DFT results

formula, symmetry, system, theory, remark, result
O replacing N in the TiN(001) / a-SiO2 / TiN(001) stack with 1.7 O atoms per nm² in excess, -, "outermost electrode layer at interface 1, site coordinated by 5 Ti, 8.6×10¹³ cm⁻²", PBEsol, one site in one model, QTAIM atomic charge of O -1.34 e
O_N in the TiN(001)/a-Al2O3/TiN(001) stack, -, "4.2 Å deep in the electrode from interface 1, site with 6 Ti nearest neighbours, areal density 8.6×10¹³ cm⁻²", LAK, one site in one model, QTAIM atomic charge of O -1.48 e
O_N in the TiN(111)/m-HfO2(001)/TiN(111) stack, -, "3.5 Å deep in the electrode from interface 1, site with 6 Ti nearest neighbours, areal density 6.3×10¹³ cm⁻²", HSE06, one site in one model, QTAIM atomic charge of O -1.49 e
interstitial O in a stack of monoclinic HfO2(001) between Ti3AlC(001) electrodes, -, "4.1 Å inside the electrode from interface 1, 7.5×10¹³ per cm²", PBEsol, one site in one model, QTAIM atomic charge of O -1.61 e
O_i in a TaN(001)/a-HfO2/TaN(001) stack with 4.8 extra O atoms/nm², -, "interface 1, 3.2 Å on the electrode side, density per area 8.0×10¹³ cm⁻²", LAK, one site in one model, QTAIM atomic charge of O -1.30 e
trigonal Te, P3121, interstitial O, r2SCAN+rVV10, -, "Q_Bader(O), q = 0 -1.17 e"
interstitial O in a stack of amorphous ZrO2 between TiN(001) electrodes with 5.2 more O per nm², -, "2.3 Å inside the electrode from interface 1, 8.6×10¹³ per cm²", PBEsol, one site in one model; the defect moves or rebonds away from this site, QTAIM atomic charge of O -1.35 e
"O_N in an MIM capacitor (orthorhombic Hf0.5Zr0.5O2 insulator, TiN(111) electrodes)", -, "1.2 Å deep in the electrode from interface 1, site with 6 Ti nearest neighbours, areal density 6.3×10¹³ cm⁻²", HSE06, one site in one model; run without spin, QTAIM atomic charge of O -1.51 e
O replacing N in the TiN(001) / a-Ta2O5 / TiN(001) stack with 5.2 O atoms per nm² in excess, -, "outermost electrode layer at interface 1, site coordinated by 5 Ti, 8.6×10¹³ cm⁻²", LAK, one site in one model, QTAIM atomic charge of O -1.38 e
"interstitial O in a stack of amorphous HfO2 sandwiched between W(110) electrodes, with an excess of 6.2 O per nm²", -, "interface 1, 3.4 Å on the electrode side, density per area 8.8×10¹³ cm⁻²", HSE06, one site in one model, QTAIM atomic charge of O -1.37 e
interstitial O in a stack of monoclinic HfO2(010) between Mo(110) electrodes with 5.6 more O per nm², -, "interface 1, 3.3 Å on the electrode side, density per area 9.4×10¹³ cm⁻²", HSE06, one site in one model, QTAIM atomic charge of O -1.32 e
O on C's site in a stack of monoclinic HfO2(001) between TaC(001) electrodes, -, "1.1 Å from the electrode's outer plane at interface 1, at a site bonded to 1 Hf + 5 Ta, 7.5×10¹³ per cm²", LAK, one site in one model; the defect moves or rebonds away from this site; includes another atom's leaving its site, QTAIM atomic charge of O -1.37 e
diamond cubic Si, Fd-3m, O(i) defect, r2SCAN, "may be far off, from a poor partition", "Q_Bader(O), q = 0 -1.70 e"
B4C, Cm, "O(C) defect, Wyckoff 2a site, 4-fold coordinated by B, mean neighbour distance 1.56 Å", r2SCAN, -, "Q_Bader(O), q = +2 -1.63 e; Q_Bader(O), q = 0 -1.70 e"
O replacing N in the TaN(001) / a-SiO2 / TaN(001) stack with 4.0 O atoms per nm² in excess, -, "outermost electrode layer at interface 1, site coordinated by 5 Ta, 8.0×10¹³ cm⁻²", LAK, one site in one model, QTAIM atomic charge of O -1.43 e
rhombohedral GeTe, -, O(Te) defect, r2SCAN+rVV10, this charge state isn't settled, "Q_Bader(O), q = -2 -1.28 e"